First-principles data

* Ca₂Mg₃Y (P4/mmm): HISS D(E) averaged from about 0.2 eV below to about 0.2 eV above EF 0.731 states/eV per atom
* (110)-oriented CoCuAl₂ surface (Fm-3m), slab thickness = 8.2 Å: r2SCAN D(E) averaged from about 0.2 eV below to about 0.2 eV above EF 0.530 states/eV per atom